DFT results

crystal, case, theory, remark, Sr···O separation of the attacked centre and the leaving atom [Å], distance from the molecule-derived O to the attacked Sr site [Å], distance between the attacking molecule's oxygen and the transferring hydrogen [Å], distance between the leaving-group oxygen and the transferring hydrogen [Å]
amorphous SrTiO3, "reaction Sr-O + H2O → Sr-OH + H-O of one molecule with one Sr-O bond, at one 2.63 Å bond picked for a low transition state, with the attacked Sr bonded to 7 O, and the leaving O to 1 Ti and 3 Sr at angles of 90°, 118° and 145° to the bond, in the product", r²SCAN+rVV10, a learned potential made the glass; other bonds change too; the attacked bond doesn't fully break, 2.69, 2.62, 1.53, 1.03